Simulation summary

Q: What does GGA-PBE give for cubic FeCo8Se8 in Fm-3m, #225?
A: The theoretical band gap E_g is 0.0 eV.